First-principles data

According to PBEsol+DMFT, L12 TiAl3 [Pm-3m] has a highest long-lived on-site d-electron moment in the paramagnetic (PM) phase of 0.159 μ_B, an instantaneous d-shell moment (maximum over sites) of 1.656 μ_B and a quasiparticle mass enhancement of 1.130.
At the PBEsol+DMFT level, O2Ru2S4Sr [C2] (biaxial ε∥ = -1%, (001) plane) shows a highest long-lived on-site d-electron moment in the paramagnetic (PM) phase of 0.257 μ_B, an instantaneous d-shell moment (maximum over sites) of 1.655 μ_B and a quasiparticle mass enhancement of 1.205.
At the PBEsol+DMFT level, As8CoFeMn2 [C2/m] shows a highest long-lived on-site d-electron moment in the paramagnetic (PM) phase of 1.085 μ_B, an instantaneous d-shell moment (maximum over sites) of 2.099 μ_B and a quasiparticle mass enhancement of 2.187.
According to PBEsol+DMFT, V4C2As3P [Pm] has a highest long-lived on-site d-electron moment in the paramagnetic (PM) phase of 0.157 μ_B, an instantaneous d-shell moment (maximum over sites) of 1.790 μ_B and a quasiparticle mass enhancement of 1.159.
According to PBEsol+DMFT, SnTiW2 [Ama2] has a highest long-lived on-site d-electron moment in the paramagnetic (PM) phase of 0.083 μ_B, an instantaneous d-shell moment (maximum over sites) of 1.610 μ_B and a quasiparticle mass enhancement of 1.053.
At the PBEsol+DMFT level, NiPd8Pt [Cmmm] shows a highest long-lived on-site d-electron moment in the paramagnetic (PM) phase of 0.665 μ_B, an instantaneous d-shell moment (maximum over sites) of 1.063 μ_B and a quasiparticle mass enhancement of 1.440.
At the PBEsol+DMFT level, AlGaPdRu [Pmmm] shows a highest long-lived on-site d-electron moment in the paramagnetic (PM) phase of 0.021 μ_B, an instantaneous d-shell moment (maximum over sites) of 1.408 μ_B and a quasiparticle mass enhancement of 1.094.
According to PBEsol+DMFT, CuPtS2 [Pmna] has a highest long-lived on-site d-electron moment in the paramagnetic (PM) phase of 0.034 μ_B.
At the PBEsol+DMFT level, AuCa2Co3 [R-3m] (biaxial ε∥ = -1%, (10-10) plane) shows a highest long-lived on-site d-electron moment in the paramagnetic (PM) phase of 0.908 μ_B, an instantaneous d-shell moment (maximum over sites) of 1.580 μ_B and a quasiparticle mass enhancement of 3.154.
At the PBEsol+DMFT level, Ba2S6SnTi [R-3] shows a highest long-lived on-site d-electron moment in the paramagnetic (PM) phase of 0.000 μ_B and an instantaneous d-shell moment (maximum over sites) of 1.446 μ_B.
According to PBEsol+DMFT, AlCoIrTa [P4mm] has a highest long-lived on-site d-electron moment in the paramagnetic (PM) phase of 0.174 μ_B, an instantaneous d-shell moment (maximum over sites) of 1.402 μ_B and a quasiparticle mass enhancement of 1.170.
According to PBEsol+DMFT, CrIrTe [Cmcm] (shear strain of +2.4% between the [010] and [001] directions) has a highest long-lived on-site d-electron moment in the paramagnetic (PM) phase of 0.251 μ_B, an instantaneous d-shell moment (maximum over sites) of 2.006 μ_B and a quasiparticle mass enhancement of 1.248.